Zn<sub>2</sub>Cd<sub>2</sub>SeTe<sub>3</sub> (Cm, monoclinic) by PET-MAD-S 1.6 (machine-learned potential) → K<sub>0</sub> 44 GPa
Li2Al2Te3Se (C2) by PET-OMAD-S (machine-learned potential) → K<sub>0</sub> 31 GPa